Task: estimate the r2SCAN result for GdPd2Si2 (space group I4/mmm).
Answer: imaginary dielectric function ε2 (interband only) at 3 eV 7.6 and imaginary dielectric function ε2 (interband only) at 5 eV 7.4

Task: estimate the r2SCAN result for hexagonal Y2Ru3Si (space group P6_3/mmc, No. 194).
Answer: imaginary dielectric function ε2 (interband only) at 0.5 eV 91, imaginary dielectric function ε2 (interband only) at 0.75 eV 63, imaginary dielectric function ε2 (interband only) at 1 eV 53, imaginary dielectric function ε2 (interband only) at 1.25 eV 42, imaginary dielectric function ε2 (interband only) at 1.5 eV 29 and imaginary dielectric function ε2 (interband only) at 2 eV 26

Q: What does r2SCAN give for Ru2AuAl3 (space group Cmmm)?
A: The imaginary dielectric function ε2 (interband only) at 0.5 eV is 14, the imaginary dielectric function ε2 (interband only) at 0.75 eV is 19, the imaginary dielectric function ε2 (interband only) at 1 eV is 23, the imaginary dielectric function ε2 (interband only) at 1.25 eV is 20, the imaginary dielectric function ε2 (interband only) at 1.5 eV is 18 and the imaginary dielectric function ε2 (interband only) at 2 eV is 20.

Q: What does r2SCAN give for orthorhombic Fe2Co (space group Cmmm, No. 65)?
A: The imaginary dielectric function ε2 (interband only) at 0.5 eV is 28, the imaginary dielectric function ε2 (interband only) at 0.75 eV is 30, the imaginary dielectric function ε2 (interband only) at 1 eV is 25, the imaginary dielectric function ε2 (interband only) at 1.25 eV is 21, the imaginary dielectric function ε2 (interband only) at 1.5 eV is 19 and the imaginary dielectric function ε2 (interband only) at 2 eV is 18.

Task: estimate the r2SCAN result for Sc2PS (space group R-3m).
Answer: imaginary dielectric function ε2 (interband only) at 3 eV 7.9 and imaginary dielectric function ε2 (interband only) at 5 eV 7.0

Q: What does r2SCAN give for tetragonal Y2MgAu4In (space group P4/mmm, No. 123)?
A: The imaginary dielectric function ε2 (interband only) at 0.5 eV is 91, the imaginary dielectric function ε2 (interband only) at 0.75 eV is 49, the imaginary dielectric function ε2 (interband only) at 1 eV is 30, the imaginary dielectric function ε2 (interband only) at 1.25 eV is 22, the imaginary dielectric function ε2 (interband only) at 1.5 eV is 17 and the imaginary dielectric function ε2 (interband only) at 2 eV is 9.3.

Q: What does r2SCAN give for trigonal Zr3CNS (space group P-3m1, No. 164)?
A: The imaginary dielectric function ε2 (interband only) at 3 eV is 5.9 and the imaginary dielectric function ε2 (interband only) at 5 eV is 7.0.

Q: What does r2SCAN give for TaNiCuAl (space group F-43m)?
A: The imaginary dielectric function ε2 (interband only) at 0.5 eV is 3.1, the imaginary dielectric function ε2 (interband only) at 0.75 eV is 14, the imaginary dielectric function ε2 (interband only) at 1 eV is 25, the imaginary dielectric function ε2 (interband only) at 1.25 eV is 32, the imaginary dielectric function ε2 (interband only) at 1.5 eV is 21 and the imaginary dielectric function ε2 (interband only) at 2 eV is 15.

Task: estimate the r2SCAN result for Ca2Rh4AuSb3 (space group P-4m2).
Answer: imaginary dielectric function ε2 (interband only) at 0.5 eV 67, imaginary dielectric function ε2 (interband only) at 0.75 eV 35, imaginary dielectric function ε2 (interband only) at 1 eV 32, imaginary dielectric function ε2 (interband only) at 1.25 eV 26, imaginary dielectric function ε2 (interband only) at 1.5 eV 23 and imaginary dielectric function ε2 (interband only) at 2 eV 13

Task: estimate the r2SCAN result for tetragonal BaLaAu2 (space group P4/mmm, No. 123).
Answer: imaginary dielectric function ε2 (interband only) at 0.5 eV 52, imaginary dielectric function ε2 (interband only) at 0.75 eV 30, imaginary dielectric function ε2 (interband only) at 1 eV 18, imaginary dielectric function ε2 (interband only) at 1.25 eV 14, imaginary dielectric function ε2 (interband only) at 1.5 eV 11 and imaginary dielectric function ε2 (interband only) at 2 eV 10

Q: What does r2SCAN give for rhombohedral Ca2Rh3As (space group R-3m, No. 166)?
A: The imaginary dielectric function ε2 (interband only) at 3 eV is 8.5 and the imaginary dielectric function ε2 (interband only) at 5 eV is 8.1.

Q: What does r2SCAN give for orthorhombic TaPt2Cu (space group Pmmn, No. 59)?
A: The imaginary dielectric function ε2 (interband only) at 0.5 eV is 32, the imaginary dielectric function ε2 (interband only) at 0.75 eV is 17, the imaginary dielectric function ε2 (interband only) at 1 eV is 17, the imaginary dielectric function ε2 (interband only) at 1.25 eV is 22, the imaginary dielectric function ε2 (interband only) at 1.5 eV is 25 and the imaginary dielectric function ε2 (interband only) at 2 eV is 24.

Task: estimate the r2SCAN result for orthorhombic ScHfRh4Si2 (space group Amm2, No. 38).
Answer: imaginary dielectric function ε2 (interband only) at 0.5 eV 33, imaginary dielectric function ε2 (interband only) at 0.75 eV 14, imaginary dielectric function ε2 (interband only) at 1 eV 10, imaginary dielectric function ε2 (interband only) at 1.25 eV 15, imaginary dielectric function ε2 (interband only) at 1.5 eV 17 and imaginary dielectric function ε2 (interband only) at 2 eV 20

Task: estimate the r2SCAN result for SrPt4Si4 (space group I4/m).
Answer: imaginary dielectric function ε2 (interband only) at 0.5 eV 21, imaginary dielectric function ε2 (interband only) at 0.75 eV 8.5, imaginary dielectric function ε2 (interband only) at 1 eV 7.8, imaginary dielectric function ε2 (interband only) at 1.25 eV 8.9, imaginary dielectric function ε2 (interband only) at 1.5 eV 8.6 and imaginary dielectric function ε2 (interband only) at 2 eV 9.0

Task: estimate the r2SCAN result for tetragonal CaRh2GaGe (space group P4/nmm, No. 129).
Answer: imaginary dielectric function ε2 (interband only) at 0.5 eV 51, imaginary dielectric function ε2 (interband only) at 0.75 eV 65, imaginary dielectric function ε2 (interband only) at 1 eV 40, imaginary dielectric function ε2 (interband only) at 1.25 eV 25, imaginary dielectric function ε2 (interband only) at 1.5 eV 23 and imaginary dielectric function ε2 (interband only) at 2 eV 16

Task: estimate the r2SCAN result for tetragonal CaRuIrGa2 (space group P4/nmm, No. 129).
Answer: imaginary dielectric function ε2 (interband only) at 3 eV 11 and imaginary dielectric function ε2 (interband only) at 5 eV 5.1

Q: What does r2SCAN give for orthorhombic YScGa3 (space group Cmcm, No. 63)?
A: The imaginary dielectric function ε2 (interband only) at 3 eV is 11 and the imaginary dielectric function ε2 (interband only) at 5 eV is 11.

Q: What does r2SCAN give for tetragonal CuAg4In (space group P4/mmm, No. 123)?
A: The imaginary dielectric function ε2 (interband only) at 0.5 eV is 54, the imaginary dielectric function ε2 (interband only) at 0.75 eV is 18, the imaginary dielectric function ε2 (interband only) at 1 eV is 11, the imaginary dielectric function ε2 (interband only) at 1.25 eV is 7.9, the imaginary dielectric function ε2 (interband only) at 1.5 eV is 7.0 and the imaginary dielectric function ε2 (interband only) at 2 eV is 11.

Q: What does r2SCAN give for tetragonal SrMgZn3 (space group P4_2/mmc, No. 131)?
A: The imaginary dielectric function ε2 (interband only) at 0.5 eV is 58, the imaginary dielectric function ε2 (interband only) at 0.75 eV is 27, the imaginary dielectric function ε2 (interband only) at 1 eV is 22, the imaginary dielectric function ε2 (interband only) at 1.25 eV is 17, the imaginary dielectric function ε2 (interband only) at 1.5 eV is 14 and the imaginary dielectric function ε2 (interband only) at 2 eV is 13.

Q: What does r2SCAN give for PdPt5Bi (space group P4/mmm)?
A: The imaginary dielectric function ε2 (interband only) at 3 eV is 13 and the imaginary dielectric function ε2 (interband only) at 5 eV is 5.7.

Task: estimate the r²SCAN+rVV10 result for monoclinic Sr2InGaN (space group P2_1/m, No. 11).
Answer: imaginary dielectric function ε2 (interband only) at 3 eV 6.3 and imaginary dielectric function ε2 (interband only) at 5 eV 4.9

Q: What does r2SCAN give for cubic Ca2ZnSn (space group Fm-3m, No. 225)?
A: The imaginary dielectric function ε2 (interband only) at 0.5 eV is 84, the imaginary dielectric function ε2 (interband only) at 0.75 eV is 57, the imaginary dielectric function ε2 (interband only) at 1 eV is 46, the imaginary dielectric function ε2 (interband only) at 1.25 eV is 47, the imaginary dielectric function ε2 (interband only) at 1.5 eV is 19 and the imaginary dielectric function ε2 (interband only) at 2 eV is 14.

Task: estimate the r2SCAN result for monoclinic ZrPd2Zn2 (space group C2/m, No. 12).
Answer: imaginary dielectric function ε2 (interband only) at 0.5 eV 29, imaginary dielectric function ε2 (interband only) at 0.75 eV 29, imaginary dielectric function ε2 (interband only) at 1 eV 30, imaginary dielectric function ε2 (interband only) at 1.25 eV 34, imaginary dielectric function ε2 (interband only) at 1.5 eV 28 and imaginary dielectric function ε2 (interband only) at 2 eV 22

Q: What does r2SCAN give for orthorhombic Hf3NiIr2ZnGa2 (space group Amm2, No. 38)?
A: The imaginary dielectric function ε2 (interband only) at 3 eV is 18 and the imaginary dielectric function ε2 (interband only) at 5 eV is 14.